ZnNb₄Te₈ (F-43m, No. 216); r2SCAN+rVV10; E_form: -0.53 eV atom⁻¹
Sc₇As₃ (P6₃mc, No. 186); r²SCAN; E_form: -0.99 eV atom⁻¹
Ca₂Au₃Sb (Fmmm, No. 69); r²SCAN; E_form: -0.80 eV atom⁻¹
Au₂Sb₃ (R-3m, No. 166); r²SCAN; E_form: -0.01 eV atom⁻¹
Ca₄AgIn (P2₁/m, No. 11); r²SCAN; E_form: -0.30 eV atom⁻¹
TaMoZn₄ (F-43m, No. 216); r²SCAN; E_form: -0.14 eV atom⁻¹
Au8Al (I4/mmm); r²SCAN; E_form: -0.09 eV atom⁻¹
V₁₀Ge₆C (P-31m, No. 162); r²SCAN; E_form: -0.48 eV atom⁻¹
LiYPb₂ (P4/mmm, No. 123); r²SCAN; E_form: -0.52 eV atom⁻¹
La₅YAg₆ (Cmmm, No. 65); r²SCAN; E_form: -0.27 eV atom⁻¹
ScZnIn (Imm2, No. 44); r²SCAN; E_form: -0.44 eV atom⁻¹
Ba₃SrAu (Cm, No. 8); r²SCAN; E_form: -0.34 eV atom⁻¹
Ba2CaCuNi2F14 (Cc); r2SCAN+U; E_form: -3.01 eV atom⁻¹
Mg₄Pd₃Ag (R-3m, No. 166); r²SCAN; E_form: -0.58 eV atom⁻¹
La₂Rh₃CuSi₄ (P-4m2, No. 115); r²SCAN; E_form: -0.91 eV atom⁻¹
La3Mg2In4 (C2/m); r²SCAN; E_form: -0.57 eV atom⁻¹